First-principles data

Crystal & System & Method & Remark & Result \\
\hline
reaction Ru(CH2CHCHCH2)(PhEt)* + O* → Ru(PhEt)* + CH2CHCHCH2O* on Ru(10-11) & PhEt: ethylbenzene & harmonic transition-state theory on r2SCAN+rVV10//rev-vdW-DF2 & the same calculation in rev-vdW-DF2 missed its lab check on barriers; an adsorbate's ring lies on the surface, and has nearly left its metal; the barrier may be far too high, as the path may not begin at the reactant's lowest pose; an earlier saddle may be higher & log10 of the forward rate constant in s⁻¹ (200 °C, per site at unit coverages) -12.5; log10 of the forward rate constant in s⁻¹ (300 °C, per site at unit coverages) -7.9; log10 of the forward rate constant in s⁻¹ (400 °C, per site at unit coverages) -4.7 \\
surface reaction Rh(hfac)(CO)$_{2}$* -> Rh(CF$_{3}$C(O)CC(CF$_{3}$)O)(CO)$_{2}$* + H* over the (211) facet of Rh precovered with 5.6 CO per nm² & 1.78 nm² cell, hfac: hexafluoroacetylacetonate & harmonic transition-state theory on RPBE//rev-vdW-DF2 & may be too fast, as any rise to the separated fragments isn't counted; the reactant is unbound in this method, so this means little & log10 of the forward rate constant in s⁻¹ (200 °C) 3.6; log10 of the forward rate constant in s⁻¹ (300 °C) 5.4; log10 of the forward rate constant in s⁻¹ (400 °C) 6.7 \\